DFT-LDA gives La2PbSnO6 (R-3) an E$_{form}$ of -2.7 eV per atom.

SevenNet-0 (machine-learned potential) gives As$_{2}$Ba$_{3}$N$_{8}$O$_{6}$P$_{4}$ (P$\bar{1}$, #2) an E$_{form}$ of -1.4 eV per atom.

DFT (PBEsol) predicts that Cs2Li2Cd2Se3S (C2) has an E$_{form}$ of -1.1 eV per atom.

rev-vdW-DF2 predicts that PtNiGa (P63/mmc) (remark: doubtful: it includes the strain energy of another functional's geometry) has an E$_{form}$ of -0.5 eV per atom.